DFT results

- bare Si(100), with buckled dimers (p(2×2)), C atom (bonded to 3 H and Pt; C-Pt 2.03 Å; one of 2 alike) of intact adsorbed Pt(MeCp)Me3, coverage 0.85 per nm²: r²SCAN ΔSCF on r²SCAN+rVV10 geometries (remark: not checked against measurements; partly dissociated, with a bond stretched by over 18%; at best metastable, as a reacted form is lower; less sure, as electrons probably drifted into a level that the hole pulls down) core-level C 1s binding-energy shift (relative to C bonded to 3 H and Pt in gaseous Pt(MeCp)Me3) 0.19 eV, final-state (screening) part of the C 1s shift (relative to C bonded to 3 H and Pt in gaseous Pt(MeCp)Me3) -1.46 eV
- a-SiO2 functionalized with OH at 4.1 groups/nm², C atom (in a molecule with no bond to the surface; bonded to N and 2 C; C-N 1.36 Å, C-C 1.39 to 1.41 Å) of intact adsorbed benzotriazole, surface coverage 0.69 nm⁻²: PBEsol ΔSCF on r²SCAN+rVV10 geometries (remark: not checked against measurements; one small patch, and a learned potential made the glass; the surface is metastable, as it has a lower form) core-level C 1s binding-energy shift (relative to C bonded to N and 2 C in gaseous benzotriazole, 1.36, 1.39 and 1.41 Å from its heavy neighbours) -0.29 eV
- (2×2)-O_hcp/Ru(0001) at θ_O = 0.25, C atom (bonded to 2 C and S) of intact adsorbed PhSH, surface coverage 0.99 nm⁻²: r²SCAN ΔSCF on r²SCAN+rVV10 geometries (remark: not checked against measurements; at best metastable, as a reacted form is lower) core-level C 1s binding-energy shift (relative to C bonded to 2 C and S in gaseous PhSH, after adding the adsorbate-free surface's work function) -1.19 eV, initial-state part of the C 1s shift (relative to C bonded to 2 C and S in gaseous PhSH, after adding the adsorbate-free surface's work function) 0.93 eV, final-state (screening) part of the C 1s shift (relative to C bonded to 2 C and S in gaseous PhSH, after adding the adsorbate-free surface's work function) -2.12 eV
- bare C54-TiSi2(001), C atom (in C6H7; bonded to H and 2 C, and to Ti of the surface; one of 4 alike) of reacted Pt(MeCp)Me3 (split into C3H9Pt (on Si and Ti) and C6H7 (on Ti)), coverage 0.64 per nm²: RPBE ΔSCF on r²SCAN+rVV10 geometries (remark: not checked against measurements; the thin slab distorts; the surface is metastable, as it has a lower form; other products may be lower) core-level C 1s binding-energy shift (relative to C bonded to H, 2 C and Pt in gaseous Pt(MeCp)Me3, 1.41, 1.43 and 2.33 Å from its heavy neighbours, after adding the adsorbate-free surface's work function) -2.14 eV
- hydroxylated (-111) surface of monoclinic HfO2 with 2.3 terminal and 2.3 bridging OH groups per nm², C atom (in C5H13O2Si; bonded to 2 H and 2 C) of the adsorbed product of the step O-H* + Si(nPr)(OMe)3 → O-Si(nPr)(OMe)2* + MeOH, surface coverage 0.76 nm⁻²: HSE06 ΔSCF on r²SCAN+rVV10 geometries (remark: not checked against measurements; the product may have lower forms) core-level C 1s binding-energy shift (relative to C bonded to 2 H and 2 C in gaseous Si(nPr)(OMe)3) -0.86 eV
- Mo(110)-(2×1)-O (θ = 1/2, 3-fold hollow sites), C atom (bonded to 2 O and C) of intact adsorbed tBuCOOH, surface coverage 0.89 nm⁻²: PBEsol ΔSCF on r²SCAN+rVV10 geometries (remark: not checked against measurements) core-level C 1s binding-energy shift (relative to C bonded to 2 O and C in gaseous tBuCOOH, after adding the adsorbate-free surface's work function) -1.90 eV
- hydroxyl-terminated α-Al2O3(0001) at a bridging OH coverage of 15.3 nm⁻², C atom (bonded to 3 H and Al; one of 2 alike) of intact adsorbed AlHMe2, surface coverage 0.73 nm⁻²: PBEsol ΔSCF on r²SCAN+rVV10 geometries (remark: not checked against measurements) core-level C 1s binding-energy shift (relative to C bonded to 3 H and Al in gaseous AlHMe2) -2.04 eV